ordered Ga0.125Al0.875N in Cm, monoclinic, Li incorporated on the Al sublattice, ordered alloy, lattice site 2a, coordination shell N ×4 at avg. 1.90 Å, best-case growth for forming this defect, Δμ(Li) = -0.56 eV, Δμ(Al) = -2.23 eV w.r.t. the pure elements by r2SCAN with HSE06 band edges + a polaron self-interaction correction (remark: a lower state may be missing; not checked against measurements) -> formation energy with Fermi level at valence band top (charge -1) 5.57 eV
Al4Sb3As in P-43m, Ba on Al's site, an ordered alloy, with the pure elements as reservoirs by HSE06 (remark: not converged with the cell's size; not checked against measurements) -> formation energy with Fermi level at valence band top (charge +1) 1.10 eV
ordered Ga0.25Al0.75P in P-43m, cubic, Cd incorporated on the Al sublattice, ordered alloy, at the chemical-potential limit that minimizes the defect formation energy, μ_Cd = -0.07 eV and μ_Al = -1.23 eV referenced to the elements by r2SCAN with HSE06 band edges (remark: not converged with the cell's size; not checked against measurements) -> formation energy with Fermi level at valence band top (charge 0) 1.41 eV
InAlP2 in P-4m2, interstitial K, in the growth that favours it most, with chemical potentials relative to the elements of -0.84 eV for K by r2SCAN with HSE06 band edges (remark: a lower state may be missing; not checked against measurements) -> formation energy with Fermi level at valence band top (charge +1) 2.36 eV, formation energy with Fermi level in mid gap 3.50 eV
rutile GeO2, Cu at an interstitial site, optimal growth conditions for doping, Cu at 0 eV on a chemical-potential scale where the pure element is 0 by r2SCAN with HSE06 band edges + a hydrogenic model with r2SCAN's band mass (remark: a lower state may be missing; not checked against measurements) -> formation energy with Fermi level at valence band top (charge 0) 5.34 eV
cubic perovskite SrTiO3, P incorporated on the O sublattice, best-case growth conditions for incorporation, μ_P = -0.27 eV and μ_O = -4.2 eV with the elemental standard states as zero by r2SCAN with HSE06 band edges (remark: an unsure finite-size correction; not checked against measurements) -> formation energy with Fermi level at valence band top (charge +7) -14.11 eV, formation energy with Fermi level in mid gap -2.45 eV
B4C in Cm, monoclinic, Ta at an interstitial site, optimal growth conditions for doping, Ta at -2.03 eV on a chemical-potential scale where the pure element is 0 by r2SCAN with HSE06 band edges (remark: a lower state may be missing; not checked against measurements) -> formation energy with Fermi level at valence band top (charge -2) 15.51 eV
quartz (SiO2) in P3221, trigonal, Sc incorporated on the Si sublattice, using elemental reference phases for the atomic chemical potentials by HSE06 (remark: not converged with the cell's size; a hybrid suits this metal reservoir poorly; not checked against measurements) -> formation energy with Fermi level at valence band top (charge +3) 0.85 eV, formation energy with Fermi level at valence band top (charge +2) 1.14 eV
gallium phosphide (GaP), Te incorporated on the P sublattice, best-case growth conditions for incorporation, μ_Te = -0.89 eV and μ_P = -1.05 eV with the elemental standard states as zero by r2SCAN with HSE06 band edges + a hydrogenic model with r2SCAN's band mass (remark: not checked against measurements) -> formation energy with Fermi level at valence band top (charge 0) 1.95 eV
cristobalite-like GeSe2 in I-42d, tetragonal, Pd incorporated on the Ge sublattice, using elemental reference phases for the atomic chemical potentials by HSE06 (remark: a hybrid suits this metal reservoir poorly; not checked against measurements) -> formation energy with Fermi level at valence band top (charge -3) 6.83 eV
1T-HfS2 in P-3m1, Co on Hf's site, in the growth that favours it most, with chemical potentials relative to the elements of -0.9 eV for Co and -4.75 eV for Hf by r2SCAN+rVV10 with HSE06 band edges (remark: not checked against measurements) -> formation energy with Fermi level at valence band top (charge +1) 2.10 eV, formation energy with Fermi level at valence band top (charge 0) 1.96 eV, formation energy with Fermi level at valence band top (charge -1) 2.30 eV, formation energy with Fermi level in mid gap 1.37 eV
trigonal Te, Au at an interstitial site, at Δμ(Au) = 0 eV vs. the element by r2SCAN+rVV10 with HSE06 band edges (remark: an unsure finite-size correction; a lower state may be missing; not checked against measurements) -> formation energy with Fermi level at valence band top (charge +1) 0.74 eV, formation energy with Fermi level in mid gap 1.05 eV
Aurivillius-phase SrBi2Ta2O9 in Cmc21, orthorhombic, Mg incorporated on the Bi sublattice, best-case growth conditions for incorporation, μ_Mg = -4.87 eV and μ_Bi = -1.73 eV with the elemental standard states as zero by r2SCAN with HSE06 band edges (remark: not checked against measurements) -> formation energy with Fermi level at valence band top (charge +1) 1.16 eV, formation energy with Fermi level at valence band top (charge -1) 3.17 eV, formation energy with Fermi level in mid gap 1.29 eV
rhombohedral LaAlO3, Si incorporated on the O sublattice, using elemental reference phases for the atomic chemical potentials by HSE06 (remark: an unsure finite-size correction; not checked against measurements) -> formation energy with Fermi level at valence band top (charge +6) -6.91 eV
indium antimonide (InSb), Nb incorporated on the In sublattice, best-case growth conditions for incorporation, μ_Nb = -0.46 eV and μ_In = -0.12 eV with the elemental standard states as zero by r2SCAN+rVV10 with HSE06 band edges (remark: an unsure finite-size correction; a lower state may be missing; the defect may not keep this charge in a larger cell; not checked against measurements) -> formation energy with Fermi level at valence band top (charge +2) 2.37 eV
cadmium telluride (CdTe), Sc incorporated on the Cd sublattice, best-case growth conditions for incorporation, μ_Sc = -2.06 eV and μ_Cd = 0 eV with the elemental standard states as zero by r2SCAN+rVV10 with HSE06 band edges (remark: not checked against measurements) -> formation energy with Fermi level at valence band top (charge +1) -0.25 eV, formation energy with Fermi level in mid gap 0.53 eV
ordered In0.25Al0.75As in P-43m, cubic, Mg at an interstitial site, ordered alloy, under the most favorable growth conditions for the defect, Δμ_Mg = -0.8 eV relative to the elemental phase by r2SCAN with HSE06 band edges (remark: a lower state may be missing; not checked against measurements) -> formation energy with Fermi level at valence band top (charge +2) -0.19 eV, formation energy with Fermi level at valence band top (charge +1) 1.75 eV, formation energy with Fermi level in mid gap 1.96 eV
ordered Hf0.5Zr0.5O2 in P21, monoclinic, Pd incorporated on the Hf sublattice, ordered alloy, at the chemical-potential limit that minimizes the defect formation energy, μ_Pd = -0.08 eV and μ_Hf = -9.21 eV referenced to the elements by r2SCAN with HSE06 band edges (remark: not checked against measurements) -> formation energy with Fermi level at valence band top (charge +1) 1.08 eV, formation energy with Fermi level at valence band top (charge 0) 1.97 eV, formation energy with Fermi level at valence band top (charge -1) 4.08 eV, formation energy with Fermi level at valence band top (charge -2) 6.98 eV, formation energy with Fermi level at valence band top (charge -3) 10.81 eV, formation energy with Fermi level at valence band top (charge -4) 14.97 eV
rhombohedral YOF in R-3m, rhombohedral, N incorporated on the O sublattice, best-case growth conditions for incorporation, μ_N = -1.03 eV and μ_O = -4.68 eV with the elemental standard states as zero by r2SCAN with HSE06 band edges (remark: an unsure finite-size correction; not checked against measurements) -> formation energy with Fermi level at valence band top (charge +5) -5.19 eV, formation energy with Fermi level at valence band top (charge +4) -5.02 eV
zinc-blende ZnS in F-43m, Cd on Zn's site, in the growth that favours it most, with chemical potentials relative to the elements of -1.62 eV for Cd and -1.97 eV for Zn by r2SCAN with HSE06 band edges (remark: not checked against measurements) -> formation energy with Fermi level at valence band top (charge 0) 0.17 eV, formation energy with Fermi level in mid gap 0.17 eV
ordered Mg0.25Zn0.75Se in P-43m, cubic, Pt incorporated on the Mg sublattice, ordered alloy, at the chemical-potential limit that minimizes the defect formation energy, μ_Pt = -0.21 eV and μ_Mg = -2.36 eV referenced to the elements by r2SCAN with HSE06 band edges (remark: not checked against measurements) -> formation energy with Fermi level at valence band top (charge +2) 0.98 eV, formation energy with Fermi level at valence band top (charge +1) 1.04 eV, formation energy with Fermi level at valence band top (charge 0) 1.99 eV, formation energy with Fermi level at valence band top (charge -1) 3.85 eV, formation energy with Fermi level at valence band top (charge -2) 6.23 eV, formation energy with Fermi level in mid gap 1.99 eV
Al7BN8 in Cm, Mn on Al's site, an ordered alloy, on the 4b site with 4 N neighbours at a mean 1.90 Å, in the growth that favours it most, with chemical potentials relative to the elements of -0.43 eV for Mn and -2.23 eV for Al by r2SCAN with HSE06 band edges (remark: the host itself is unstable; the chemical potentials are unsure; the defect may not keep this charge in a larger cell; an unsure finite-size correction; not checked against measurements) -> formation energy with Fermi level at valence band top (charge +4) -1.76 eV
ordered Mg0.125Zn0.875Se in F-43m, cubic, Ge incorporated on the Se sublattice, ordered alloy, 16e Wyckoff site, 4-fold Zn coordination, average bond length 2.47 Å, defect-favouring growth limit, μ_Ge = 0 eV and μ_Se = -1.7 eV referenced to the pure elements by r2SCAN with HSE06 band edges (remark: not checked against measurements) -> formation energy with Fermi level at valence band top (charge +3) 0.91 eV, formation energy with Fermi level at valence band top (charge +2) 1.18 eV, formation energy with Fermi level at valence band top (charge +1) 1.62 eV, formation energy with Fermi level at valence band top (charge 0) 2.29 eV, formation energy with Fermi level at valence band top (charge -2) 5.74 eV, formation energy with Fermi level in mid gap 2.29 eV
rutile TiO2 in P42/mnm, interstitial Mo, in the growth that favours it most, with chemical potentials relative to the elements of 0 eV for Mo by r2SCAN with HSE06 band edges (remark: a lower state may be missing; the guest may have taken a host atom's site; not checked against measurements) -> formation energy with Fermi level at valence band top (charge +4) -9.00 eV
B-Nb2O5 in C2/c, Co on Nb's site, in the growth that favours it most, with chemical potentials relative to the elements of -1.77 eV for Co and -7.36 eV for Nb by r2SCAN with HSE06 band edges (remark: an unsure finite-size correction; not checked against measurements) -> formation energy with Fermi level at valence band top (charge +6) -2.39 eV
ordered In0.75Al0.25As in P-43m, cubic, Mn incorporated on the In sublattice, ordered alloy, at the chemical-potential limit that minimizes the defect formation energy, μ_Mn = -1.04 eV and μ_In = -0.72 eV referenced to the elements by r2SCAN+rVV10 with HSE06 band edges (remark: not checked against measurements) -> formation energy with Fermi level at valence band top (charge +1) 1.26 eV, formation energy with Fermi level at valence band top (charge -1) 1.42 eV, formation energy with Fermi level in mid gap 0.90 eV
BiSbTe3 in P2/m, monoclinic, Br incorporated on the Te sublattice, ordered alloy, 1e site, 2Sb+4Bi neighbours, mean bond 3.23 Å, Br at -1.08 eV and Te at -0.22 eV relative to their elemental phases, under the growth that favours the defect most by r2SCAN+rVV10 with HSE06 band edges + a hydrogenic model with r2SCAN's band mass (remark: an unsure finite-size correction; not checked against measurements) -> formation energy with Fermi level at valence band top (charge 0) 0.61 eV
Si2CN4 in Aea2, orthorhombic, S incorporated on the N sublattice, Wyckoff position 8b, coordinated by 1 C at an average distance of 1.21 Å, chemical potentials referenced to the elemental phases (Δμi = 0) by HSE06 (remark: not checked against measurements) -> formation energy with Fermi level at valence band top (charge -2) 10.67 eV
rock-salt PbSe in Fm-3m, interstitial Pt, in the growth that favours it most, with chemical potentials relative to the elements of -0.03 eV for Pt by r2SCAN+rVV10 with HSE06 band edges (remark: a lower state may be missing; not checked against measurements) -> formation energy with Fermi level at valence band top (charge 0) 1.25 eV, formation energy with Fermi level in mid gap 1.25 eV
luzonite-type Ga0.75Al0.25As, Gd incorporated on the Ga sublattice, ordered alloy, at the chemical-potential limit that minimizes the defect formation energy, μ_Gd = -3.61 eV and μ_Ga = -0.9 eV referenced to the elements by r2SCAN with HSE06 band edges (remark: the guest's 4f shell is frozen; not checked against measurements) -> formation energy with Fermi level at valence band top (charge 0) 2.34 eV, formation energy with Fermi level in mid gap 2.34 eV
ordered Mg0.75Cd0.25Te in P-43m, cubic, B incorporated on the Cd sublattice, ordered alloy, at the chemical-potential limit that minimizes the defect formation energy, μ_B = 0 eV and μ_Cd = -0.94 eV referenced to the elements by r2SCAN+rVV10 with HSE06 band edges (remark: not checked against measurements) -> formation energy with Fermi level at valence band top (charge +1) 0.87 eV, formation energy with Fermi level at valence band top (charge -1) 5.38 eV
B1 PbS, K incorporated on the Pb sublattice, best-case growth conditions for incorporation, μ_K = -1.98 eV and μ_Pb = -1.04 eV with the elemental standard states as zero by r2SCAN+rVV10 with HSE06 band edges (remark: not checked against measurements) -> formation energy with Fermi level at valence band top (charge -1) -0.08 eV, formation energy with Fermi level in mid gap -0.48 eV